Simulation summary

FeAg3F7 in Cmmm (shear strain of +3.6% between the [100] and [001] directions) was studied in DFT-HSE06, where its net magnetic moment μ equals 0.36 Bohr magnetons per atom.
Within DFT-r2SCAN, La2InO2 in I4/mmm (under biaxial strain of +0.8% in the (001) plane) is found to have an a of 4.075 Å, a c of 14.75 Å, a volumetric mass density of 5.758 g cm⁻³, a nearest-neighbor distance averaged over all atoms of 2.656 Å, a min. In–1NN distance of 3.798 Å and a maximum first-shell bond length around indium of 4.213 Å.
Within DFT-HSE06, AuAg in Pm-3m is found to have a mean density of states in a window of roughly ±0.2 eV centred on EF of 0.241 states/eV per atom and a total-energy difference E − E_I41/amd of 49.49 meV/atom.
Within DD-r2SCANH, CS2 in Cmce (under an applied pressure of 1 GPa) is found to have a theoretical smallest direct gap of 4.950 eV and a median photon energy of the optical transitions of 6.455 eV.
Within PET-OMat-S (machine-learned potential), CdS2O7 in P-1 is found to have a lowest optical-branch frequency at the BZ center (negative for an imaginary mode) of 55.21 cm⁻¹.
Within DFT-HSE06, δ-TaN in Fm-3m (under an applied pressure of 2.5 GPa) is found to have a theoretical E_gap of 0.00 eV. When TaN (NaCl type, Fm-3m) at ambient pressure is measured, the band gap is 0 eV (a metal, no gap).
CsRbPtC2 in P3m1 was studied in DFT-HSE06, where its volume per atom equals 28.2 Å³/atom.
Mg5Zr3 in I4/mmm was studied in MACE-MPA-0 (machine-learned potential), where its formation energy per atom equals 0.06 eV/atom.
Within MVS, Ruddlesden-Popper Sr2SnO4 in I4/mmm is found to have a directional harmonic mean hole mass ⟨1/mh*⟩⁻¹ of 1.407 m_e.
Within PET-OMat-S (machine-learned potential), TaRuCo2 in I4/mmm (under biaxial strain of +1.6% in the (001) plane) is found to have a volume per atom of 13.2 Å³/atom.
Within DFT-r2SCAN, MoRu6Co3 in P3m1 (under biaxial strain of +2% in the (10-10) plane) is found to have a net magnetic moment μ of 0.57 Bohr magnetons per atom.
FeRh2Ga3 in P4/mmm was studied in PET-OMat-S (machine-learned potential), where its lowest optical-branch frequency at the BZ center (negative for an imaginary mode) equals 85.86 cm⁻¹.
Within r2SCAN+rVV10, NiCo6Al in P4/mmm is found to have a net magnetic moment μ of 1.37 Bohr magnetons per atom.
AgPb2GaS4 in Pmn21 was studied in DFT-PBEsol, where its electron band mass equals 0.50 m_e.
Within MACE-MPA-0 (machine-learned potential), Al4Ir3RhCo2 in Amm2 is found to have a VRH shear modulus G of 102.2 GPa, an aggregate Young's modulus Y (VRH) of 263.4 GPa, a Poisson's ratio (Voigt–Reuss–Hill average) of 0.289, an isotropic aggregate VP of 5.451 km s⁻¹, a shear sound speed (polycrystalline) of 2.969 km s⁻¹ and a θD^el of 419.6 K.
Within DFT-r2SCAN, Ga5N2PAs2 in R3m (under biaxial strain of -0.8% in the (0001) plane) is found to have an a of 3.633 Å, a c of 45.31 Å, a volumetric mass density of 5.362 g cm⁻³, a nearest-neighbor distance averaged over all atoms of 2.156 Å, a min. P–1NN distance of 2.289 Å and a maximum first-shell bond length around phosphorus of 2.316 Å.
Within EAM (force field), TaCo8 in I4/mmm is found to have a lowest optical-branch frequency at the BZ center (negative for an imaginary mode) of 130.2 cm⁻¹.
InRuO3 in Pnma (fixed YRuO3 cell) was studied in DFT-r2SCAN, where its mean density of states in a window of roughly ±0.4 eV centred on EF equals 0.280 states/eV per atom, its spin polarization near EF equals -76.73 % and its maximum site-projected spin moment equals 0.810 Bohr magnetons.
CsBH2F2 in P-4m2 (Pmm2 order with 0% unlike pairs) was studied in AFQMC, where its cohesive energy Ec equals 4.046 eV/atom.
Mg2ZrTiO6 in R3 was studied in CHGNet 0.3.0 (machine-learned potential), where its volume per atom equals 11.2 Å³/atom.
Within vdW-DF, In5AlP6 in Pm is found to have a theoretical smallest direct gap of 1.138 eV.
Within DFT-r2SCAN, Ti3MoCo2Si2Ge in Amm2 is found to have a mean density of states in a window of roughly ±0.4 eV centred on EF of 0.557 states/eV per atom and a ΔE relative to the Pm configuration of 48.96 meV/atom.
Ca2NiCd3Ga4 in P-4m2 was studied in OFR2 (remark: doubtful), where its mean density of states in a window of roughly ±0.2 eV centred on EF equals 0.456 states/eV per atom.
Within PET-MAD-S 1.6 (machine-learned potential), SrPdCl6 in R-3m (remark: doubtful: it relaxed to a cell whose proportions differ from the given one's by over 8%) is found to have a lowest optical-branch frequency at the BZ center (negative for an imaginary mode) of 33.79 cm⁻¹.
Au2Sn in Fm-3m was studied in RPA@r2SCAN, where its formation energy per atom equals 0.07 eV/atom.
Within rVV10, C10H20N6NiO8S2 in P-1 is found to have a theoretical smallest direct gap of 1.404 eV.
HfNbN in P4/nmm was studied in DFT-HSE06, where its single-crystal elastic constant C33 equals 432.9 GPa, its single-crystal elastic constant C44 equals 130.2 GPa, its Poisson's ratio (Voigt–Reuss–Hill average) equals 0.259, its isotropic aggregate VP equals 5.943 km s⁻¹, its shear sound speed (polycrystalline) equals 3.389 km s⁻¹ and its θD^el equals 465.3 K.
Within GAM, TiCo4Cu3 in I4/mmm (under an applied pressure of 9 GPa) (remark: doubtful) is found to have a volume per atom of 11.5 Å³/atom.
ordered Cd0.5Hg0.5Se in P-4m2 was studied in Stillinger-Weber (force field), where its VRH shear modulus G equals 24.48 GPa, its aggregate Young's modulus Y (VRH) equals 63.56 GPa, its single-crystal elastic constant C11 equals 88.17 GPa, its single-crystal elastic constant C12 equals 29.81 GPa, its single-crystal elastic constant C13 equals 39.73 GPa and its single-crystal elastic constant C33 equals 78.26 GPa.
VW3O8 in Pmmn was studied in DFT-PBEsol, where its mean density of states in a window of roughly ±0.4 eV centred on EF equals 0.354 states/eV per atom.
Within HSE06+D3, C12H8O2S in C2/c (at 0.5 GPa) is found to have a maximum first-shell bond length around oxygen of 1.434 Å and a volume change of -3.945 %.
Within DFT-r2SCAN, Ag2CuInS4 in Aem2 is found to have a mean density of states in a window of roughly ±0.4 eV centred on EF of 0.636 states/eV per atom and a ΔE relative to the I-4 configuration of 6.564 meV/atom.